First-principles data

Crystal & Symmetry & System & Method & Remark & Result \\
\hline
the gas-phase dissociative electron attachment e⁻ + Ta(NH2)3 → Ta(NH2)2 + NH2⁻ & - & - & PBE0-D3(BJ)//ωB97X-D3(BJ) & not checked against measurements & thermochemical threshold at 0 K 3.68 eV \\
gaseous CH2OH & - & name: hydroxymethyl radical & PBE0-D3(BJ)//ωB97X-D3(BJ) & not checked against measurements; the ion is at best metastable & first VDE of the corresponding monoanion 0.46 eV \\
gaseous MoI5 & - & name: molybdenum pentaiodide & binary-encounter-Bethe (BEB) theory on Hartree-Fock orbitals with an ωB97M-V threshold & not checked against measurements; Hartree-Fock's electronic state may differ from DFT's & 10 eV total electron ionisation (EI) cross-section 0.632 Å²; 12 eV total electron ionisation (EI) cross-section 3.20 Å²; 15 eV total electron ionisation (EI) cross-section 8.73 Å²; 20 eV total electron ionisation (EI) cross-section 16.5 Å²; 30 eV total electron ionisation (EI) cross-section 24.8 Å²; 50 eV total electron ionisation (EI) cross-section 29.4 Å² \\
extra Ca atom in amorphous SiOₓ with x = 1.5 & - & charge +1, Fermi level at mid-gap, mean over cells' lowest sites & HSE06 on r²SCAN geometries & not checked against measurements; the glass is a bond-switching model; the glass settled further in some cells & E_sol (ref. free Ca atom) -1.93 eV \\
*Al(CH3CH(CH2)CH3)3Cl + *Rh(CO)2 → *Al(CH3CH(CH2)CH3)2Cl + *Rh(CH3CH(CH2)CH3)(CO)2 over RhAl(110) (Al/Rh-terminated) & - & - & harmonic transition-state theory on rev-vdW-DF2 & this method missed its lab check on barriers & log10 of the forward rate constant in s⁻¹ at 200 °C, per site at unit coverages 5.0; log10 of the forward rate constant in s⁻¹ at 300 °C, per site at unit coverages 6.3; log10 of the forward rate constant in s⁻¹ at 400 °C, per site at unit coverages 7.2 \\
amorphous InGaZnO4 & - & O atom (bonded to 2 Ga; to 2 Ga and 1 Zn without the defect; 2.98 Å from the defect) at interstitial H (charge -1; as a hydroxyl; nearest metals Zn at 2.6 Å, Ga at 2.7 Å, In at 2.7 Å, Zn at 2.8 Å and Ga at 2.8 Å) & HSE06 on r²SCAN geometries & such values missed their lab check; a learned potential made the glass; metals trap two of the electrons, and in HSE06 such forms are almost never as stable as charge +1 & ¹⁷O quadrupolar coupling constant C_Q -7.28 MHz \\
RhCp(CO)2 adsorbed on Rh(111) precovered with 5.7 CO per nm² & - & 1.57 nm² cell & optB88-vdW//rev-vdW-DF2 & the same calculation in rev-vdW-DF2 missed its lab check on clean surfaces & energy of adsorption (negative = exothermic) -3.47 eV \\
Ag in place of one Al atom in the top plane of the Al/Co-terminated CoAl(110) surface & - & - & BEEF-vdW on rescaled rev-vdW-DF2 geometries & the same calculation in rev-vdW-DF2 missed its lab check on pure metals & reaction energy ΔE for host + Ag(s) → Ag-substituted host + Al(s) 1.89 eV; energy of the impurity at this site relative to the same kind of site 4.1 Å deep (negative means more stable here) -1.15 eV \\
the gas-phase reaction Si(nPr)Cl3 + HF → SiFCl3 + C3H8 & - & - & transition-state theory on ωB97M(2)//PBE0-D3(BJ) & not checked against measurements; the barrier from the reactants' complex may be much higher & log10 of the rate per molecule in s⁻¹ at a co-reactant partial pressure of 100 Pa and 200 °C -17.3; log10 of the rate per molecule in s⁻¹ at a co-reactant partial pressure of 100 Pa and 300 °C -13.9; log10 of the rate per molecule in s⁻¹ at a co-reactant partial pressure of 100 Pa and 400 °C -11.4 \\
elementary step CNH2* → CNH* + H* at the Al/Ir-terminated (110) surface of IrAl & - & - & rev-vdW-DF2 & - & N-H separation at the saddle point for the dissociating bond 1.23 angstrom; transition-state imaginary-mode wavenumber with immobile slab atoms, sign dropped 947 cm^-1; net Bader charge of the adsorbate at the transition state -0.16 e; ΔE_ZPE‡ for the forward reaction -0.19 eV \\
the asymmetric 61.9° grain boundary (1 -5 5)/(-7 -1 1) (Σ17) in CsCl-type ScAl & - & - & r²SCAN + Landauer transport & this method missed its lab check on pure metals' clean boundaries; a lower structure may exist; may depend on the cell's size; may not be converged & resistance–area product (RA) 3.78 fΩ m²; R̄ (incident from (1 -5 5) grain) 59.3 %; R̄ (incident from (-7 -1 1) grain) 58.7 %; G/A (Landauer) 0.1561 ×10¹⁵ S/m² \\
CHCHC(O)CHCHCCH(a) → CHCHC(O)CHCHC(a) + CH(a) on the molybdenum (110) surface & - & - & rev-vdW-DF2 & - & stretched C–C distance of the dissociating bond in the transition state 2.02 angstrom; transition-state imaginary-mode wavenumber with immobile slab atoms, sign dropped 330 cm^-1; net Bader charge of the adsorbate at the transition state -3.09 e; ΔE_ZPE‡ for the forward reaction -0.06 eV \\
Ir(111) whose terrace holds 1.0 O atoms per nm² & - & etch step *IrO + *O → IrO2(g) (the Ir is an adatom, and takes O from the terrace), 1.02 nm² cell & rev-vdW-DF2//r²SCAN+rVV10 & not checked against measurements; a structure isn't fully relaxed; the open-shell product is less sure & product desorption energy, starting from its lowest-energy adsorption mode found 3.99 eV \\
CuAl & C2/m & W on Cu's site, the 2a Cu site, cell with β = 125° & PBEsol & not checked against measurements & defect formation energy relative to the lowest-energy W site at the Cu-rich limit where a native defect becomes spontaneous 0.72 eV; defect formation energy relative to the lowest-energy W site at the Al-rich limit where a native defect becomes spontaneous 0.72 eV; ΔEf relative to the most stable W site (midpoint chemical potentials) 0.72 eV \\
gas-phase protolysis Rh(Me-amd)(CO)2 + CH3OH → Rh(CH3O)(CO)2 + HMe-amd & - & HMe-amd: N,N'-dimethylacetamidine, Me-amd: N,N'-dimethylacetamidinate & PBE0-D3(BJ)//ωB97X-D3(BJ) & the same calculation in ωB97M-V missed its lab check on transition metals' reaction enthalpies & reaction enthalpy ΔHr (298 K) 122.7 kJ mol⁻¹ \\
OH-covered a-SiO2 with 4.1 OH sites per nm² & - & reaction O-H* + WF6 → O-WF5* + HF (first ligand exchange), 1.45 nm² cell & r²SCAN+rVV10 & one patch of a glass that a learned potential made & post-step minus pre-step surface dipole moment per cell (outward positive, any released gas excluded) -0.24 e Å \\